Simulation summary

When H adatom on amorphous SiO₂ with 4.1 OH/nm² (coverage 0.69 per nm²) is calculated with HSE06-D3//r2SCAN+rVV10 (remark: the same calculation in r2SCAN+rVV10 missed its lab check; one small patch, and a learned potential made the glass; the surface is metastable, as it has a lower form), the adsorption energy, negative when adsorption is favourable is -0.06 eV and the binding energy relative to ½ H₂ (negative = more stable than ½ H₂) is 2.20 eV. We ran ωB97M-V//r2SCAN+rVV10 on SiH3(NiPr2) adsorbed on Si(111), with one CH3 on each top Si atom (coverage 0.87 per nm², intact) (remark: not checked against measurements) and found that its adsorption energy, negative when adsorption is favourable is -0.49 eV. We ran rev-vdW-DF2 on Al(Me-amd)(CH3)2 adsorbed on Ru(10-15) (Me-amd: N,N'-dimethylacetamidinate) (remark: this method missed its lab check; some starts fell apart, so it may be short-lived) and found that its surface binding energy of the adsorbate, E_b (negative if bound) is -3.06 eV and its formation energy referenced to solid Al and gas-phase CH₄, NH₃ and H₂ is 1.53 eV. We ran RPBE//rev-vdW-DF2 on HI/Mo(110) (remark: the same calculation in rev-vdW-DF2 missed its lab check; some starts fell apart, so it may be short-lived) and found that its surface binding energy of the adsorbate, E_b (negative if bound) is -0.32 eV.